With DD-r2SCANH with spin-orbit coupling, we obtain for monoclinic CsAg<sub>3</sub>Se<sub>2</sub> in C2/m, #12 an excess of the least direct gap over the band gap by DD-r2SCANH of 0.00 eV.

With DFT-r2SCAN, we obtain for the tetragonal Cu<sub>5</sub>Au<sub>7</sub> (106) surface in P4/mmm, #123 a surface energy of 1.08 J/m².

Calculations on the cubic VFe<sub>2</sub>Be (110) surface in Fm-3m, #225 with DFT-r2SCAN yield a surface energy of 2.49 J/m².

With PET-MAD, on structures that it relaxed and DFT didn't, we obtain for the orthorhombic FeB (111) surface in Cmcm, #63 (remark: on (111), with the saddle 0.58 eV below the gas) a barrier to splitting gaseous H2 by a learned potential, which relaxed the structures of 0.00 eV.

With r2SCAN+U, we obtain for monoclinic MgNi<sub>7</sub>Al<sub>16</sub>O<sub>32</sub> in Cm, #8 a bulk modulus of 207 GPa.

Calculations on orthorhombic MgCd<sub>2</sub>Se<sub>3</sub> in Imm2, #44 with r2SCAN+rVV10 yield a volume of 27.6 Å³ per atom.

With r2SCAN+rVV10, we obtain for orthorhombic CsLaCdS<sub>3</sub> in Cmcm, #63 a depth of the self-trapped hole's level of 1.18 eV and a hole self-trapping energy of 0.35 eV.

With DFT-r2SCAN, we obtain for the CrB-type ZrAl (112) surface a work function of 3.91 eV.

With r2SCAN+rVV10, we obtain for Ga4SnSb2Te in I-42m a formation energy of -0.18 eV per atom.

Calculations on monoclinic YGeTe<sub>3</sub> in P2<sub>1</sub>/m, #11 with DFT-r2SCAN yield a volume of 33.2 Å³ per atom.

Calculations on tetragonal Rh<sub>4</sub>Zn<sub>3</sub>Al in P4/mmm, #123 with DFT-r2SCAN yield a shear modulus of 95 GPa and a Young's modulus of 247 GPa.

With r2SCAN, against HSE06's band edges, we obtain for H<sub>i</sub> in orthorhombic Cs<sub>2</sub>LiVO<sub>4</sub> in Cmc2<sub>1</sub>, #36 a defect's donor level, below the conduction-band bottom of 1.85 eV, a defect's deepest level, from the nearer band edge of 1.85 eV, a defect's acceptor level, above the valence-band top of 4.35 eV and a formation energy of interstitial H⁺ at the valence-band top, from H2 gas of -1.67 eV.